Computed values

Q: What does HSE give for oxygen interstitial near the heterointerface of an amorphous SiO2 film on amorphous InGaZnO4 (1.7 Å into the amorphous InGaZnO4 from interface 2, bonded to 1 O at charge +2, bonded to 1 Ga + 1 In + 1 Zn at charge -2) (remark: one site in one model; one charge is only metastable; the glass itself may hold the carrier; not converged with the cell's size; this method missed its lab check)?
A: The thermodynamic charge-state transition energy (0/-1) measured from the valence band top of amorphous InGaZnO4 is 2.68 eV, the (0/-1) charge transition level below the CBM of amorphous InGaZnO4 is -0.05 eV, the thermodynamic charge-state transition energy (0/-1) measured from the valence band top of amorphous SiO2 is 3.84 eV and the (0/-1) charge transition level below the CBM of amorphous SiO2 is 3.63 eV.